GGA-PBEsol run on Ti4CN3 (P2/c) finished: SC transition temperature (mu star = 0.10) = 5.4 K, SC transition temperature (mu star = 0.16) = 1.6 K
HSE06 with spin–orbit coupling run on Ga3AsSe3 (Cm) finished: Seebeck coefficient S of the undoped material at 900 K = -479 μV K⁻¹